A C atom (in C2H6NSi; bonded to 3 H and N; one of 2 alike) of reacted SiH3(NMe2) (split into C2H6NSi (on Rh) and 3 × H (on Rh)) on bare Rh(111) (coverage 1.01 per nm²) was studied in PBEsol ΔSCF on r²SCAN+rVV10 geometries (remark: not checked against measurements; other products may be lower; the hole is probably overscreened in this small cell; a charge-transfer final state, so the main line may lie higher), where its core-level C 1s binding-energy shift (relative to C bonded to 3 H and N in gaseous SiH3(NMe2), after adding the adsorbate-free surface's work function) equals -0.51 eV.